Computed values

- orthorhombic Ba4Pd4Te3Se (space group Imm2, orthorhombic), (010) in-plane biaxial strain of +1%: PET-OMat-S (machine-learned potential) minimum optical phonon frequency ω_min at the Γ point (imaginary modes negative) 46.05 cm-1